First-principles data

monoclinic ZrO₂ (P21/c) alloyed with La and W at 12.5% and 6.25% of the metal sites, respectively, stress-free, one quasi-random Zr26La4W2O64 cell by r²SCAN+rVV10 (remark: the monoclinic phase is strongly distorted) → mean static dielectric constant at fixed strain 29.7, lowest principal low-frequency permittivity at constant strain, electronic plus ionic 19.6, intermediate principal static dielectric constant (strain-clamped) 30.4, ε_max^S (static, largest principal value) 39.0
coherent periodic TiO₂/GeO₂ multilayer in the anatase structure with (100)-oriented layers, 2 and 2 cation planes in turn, stress-free, space group Pmna, the ideal anatase cell's axes, single domain at 0 K and fixed strain by LDA (remark: the same calculation in r2SCAN+rVV10 missed its lab check) → average total (electronic + ionic) dielectric constant 21.3, out-of-plane static relative permittivity 20.1, ε_s along a 20.1, static relative permittivity along the b axis 26.4, static k value in the c direction 17.5
t-phase Hf₀.₇₅Zr₀.₂₅O₂ (space group P42/nmc) with 6.25 cation% Si, stress-free, one quasi-random Hf23Zr7Si2O64 cell by r2SCAN (remark: the same calculation in r2SCAN+rVV10 missed its lab check; the tetragonal cell is distorted, and is tetragonal only on average; the cell is held, and may deform if free) → mean static dielectric constant at fixed strain 43.3, lowest principal low-frequency permittivity at constant strain, electronic plus ionic 19.7, intermediate principal static dielectric constant (strain-clamped) 47.4, ε_max^S (static, largest principal value) 62.9
perovskite CaTiO3 with 1 W for Ti and 1 Ca vacancy in 8 formula units, lowest arrangement found, stress-free, space group P1, pseudocubic axes a ≤ b ≤ c, single domain at 0 K and fixed strain by PBEsol (remark: the same calculation in r2SCAN+rVV10 missed its lab check; the perovskite cell's tilts and polarity may come from its cation order; the cell is polar, so this may be a frozen ferroelectric's response; r2SCAN+rVV10 overestimates undoped CaTiO3's permittivity) → average total (electronic + ionic) dielectric constant 135, ε_s along a 128, static relative permittivity along the b axis 161, static k value in the c direction 117
tetragonal (P42/nmc) Hf0.25Zr0.75O2 with Sc on 12.5% of the cation sites and compensating vacancies on 3.12% of the O sites, stress-free, one quasi-random Zr21Hf7Sc4O62 cell by HSE06 (remark: the same calculation in r2SCAN+rVV10 missed its lab check) → mean static dielectric constant at fixed strain 39.6, lowest principal low-frequency permittivity at constant strain, electronic plus ionic 21.9, intermediate principal static dielectric constant (strain-clamped) 42.5, ε_max^S (static, largest principal value) 54.4
rutile TiO₂ supercell (16 formula units) with 1 La and 1 Sb substituting for Ti atoms, lowest arrangement found, stress-free, space group P1, the ideal rutile cell's axes a ≤ b, single domain at 0 K and fixed strain by PBEsol (remark: the same calculation in r2SCAN+rVV10 missed its lab check; the rutile cell is partly reconstructed; the rutile cell can't hold a distortion that may lower it; functionals disagree over twofold along one direction; the cell is polar, so this may be a frozen ferroelectric's response; undoped rutile TiO2 comes out much too soft) → average total (electronic + ionic) dielectric constant 114, ε_s along a 95.8, static relative permittivity along the b axis 103, static k value in the c direction 141
polar orthorhombic Hf₀.₅Zr₀.₅O₂ (space group Pca2_1) with 6.25% of the cations replaced by Zn and 6.25% by W, stress-free, one quasi-random Hf14Zr14Zn2W2O64 cell by LDA → mean static dielectric constant at fixed strain 24.0, static dielectric constant along the long a axis at fixed strain 21.2, ε_22(0), electronic plus ionic, at fixed strain 26.6, ε_33^S (static, polar axis c) 24.3
MgO:Zn (rock salt, 8 Zn_Mg in 16 f.u.), one quasi-random cell, stress-free, space group P1, pseudocubic axes a ≤ b ≤ c, single domain at 0 K and fixed strain by PBEsol (remark: the same calculation in r2SCAN+rVV10 missed its lab check; r2SCAN+rVV10 misses the rise in permittivity seen in real (Be,Mg)O films) → average total (electronic + ionic) dielectric constant 16.3, ε_s along a 16.1, static relative permittivity along the b axis 16.4, static k value in the c direction 16.4
monoclinic HfO₂ (P21/c) alloyed with La and W at 6.25% and 3.12% of the metal sites, respectively, stress-free, one quasi-random Hf29La2WO64 cell by LDA → mean static dielectric constant at fixed strain 18.8, lowest principal low-frequency permittivity at constant strain, electronic plus ionic 15.1, intermediate principal static dielectric constant (strain-clamped) 19.6, ε_max^S (static, largest principal value) 21.7
polar orthorhombic Hf₀.₅Zr₀.₅O₂ (No. 29) with 3.12% of the anions replaced by N and 1.56% of the O sites vacant to balance charge, (111) film at -2% biaxial strain, one quasi-random Hf16Zr16O61N2 cell by r²SCAN+rVV10 (remark: not checked against measurements) → mean static dielectric constant at fixed strain 22.0, static dielectric constant perpendicular to the film plane at constant strain 23.1, ε_∞ (mean) 4.98, static dielectric constant along the long a axis at fixed strain 19.2, ε_22(0), electronic plus ionic, at fixed strain 22.7, ε_33^S (static, polar axis c) 23.9
polar orthorhombic (Pca21) Hf0.5Zr0.5O2 with Sr on 6.25% of the cation sites and Nb on 12.5% of the cation sites, stress-free, one quasi-random Hf13Zr13Nb4Sr2O64 cell by LDA → mean static dielectric constant at fixed strain 26.8, static dielectric constant along the long a axis at fixed strain 22.2, ε_22(0), electronic plus ionic, at fixed strain 30.4, ε_33^S (static, polar axis c) 27.7
rocksalt-structured MgO/BeO superlattice with (111) interfaces, 4 and 2 cation planes in turn, stress-free, space group P21/m, pseudocubic axes a ≤ b ≤ c, single domain at 0 K and fixed strain by PBEsol (remark: not checked against measurements; r2SCAN+rVV10 misses the rise in permittivity seen in real (Be,Mg)O films) → average total (electronic + ionic) dielectric constant 9.32, out-of-plane static relative permittivity 8.31, ε_s along a 8.32, static relative permittivity along the b axis 8.32, static k value in the c direction 11.3
ZrO₂ (polar orthorhombic, No. 29) doped with Al on 3.12% of cation sites and Cl on 1.56% of anion sites, stress-free, one quasi-random Zr31AlO63Cl cell by PBEsol → mean static dielectric constant at fixed strain 26.7, static dielectric constant along the long a axis at fixed strain 22.0, ε_22(0), electronic plus ionic, at fixed strain 29.1, ε_33^S (static, polar axis c) 29.1
Ta/N co-doped BaTiO₃ perovskite (1 Ta replacing Ti and 1 N replacing O per 8 f.u.), lowest arrangement found, stress-free, space group Cm, pseudocubic axes a ≤ b ≤ c, single domain at 0 K and fixed strain by PBEsol (remark: the same calculation in r2SCAN+rVV10 missed its lab check; the cell is polar, so this may be a frozen ferroelectric's response) → average total (electronic + ionic) dielectric constant 57.8, ε_s along a 62.0, static relative permittivity along the b axis 62.0, static k value in the c direction 49.5
monoclinic Hf₀.₅Zr₀.₅O₂ (P21/c) alloyed with Ga and P at 6.25% and 6.25% of the metal sites, respectively, stress-free, one quasi-random Hf14Zr14Ga2P2O64 cell by r2SCAN → mean static dielectric constant at fixed strain 20.2, lowest principal low-frequency permittivity at constant strain, electronic plus ionic 16.4, intermediate principal static dielectric constant (strain-clamped) 20.8, ε_max^S (static, largest principal value) 23.3
tetragonal (P42/nmc) Hf0.5Zr0.5O2 with Ba on 6.25% of the cation sites and W on 6.25% of the cation sites, stress-free, one quasi-random Hf14Zr14Ba2W2O64 cell by PBEsol (remark: the same calculation in r2SCAN+rVV10 missed its lab check; the tetragonal cell is distorted, and is tetragonal only on average) → mean static dielectric constant at fixed strain 40.5, lowest principal low-frequency permittivity at constant strain, electronic plus ionic 26.0, intermediate principal static dielectric constant (strain-clamped) 40.5, ε_max^S (static, largest principal value) 54.9
tetragonal P42/nmc Hf₀.₅Zr₀.₅O₂ co-doped with Y on 6.25% of cation sites and Cl on 3.12% of anion sites, stress-free, one quasi-random Hf15Zr15Y2O62Cl2 cell by r²SCAN+rVV10 (remark: this method missed its lab check; the tetragonal cell is distorted, and is tetragonal only on average) → mean static dielectric constant at fixed strain 48.6, lowest principal low-frequency permittivity at constant strain, electronic plus ionic 19.8, intermediate principal static dielectric constant (strain-clamped) 56.0, ε_max^S (static, largest principal value) 70.1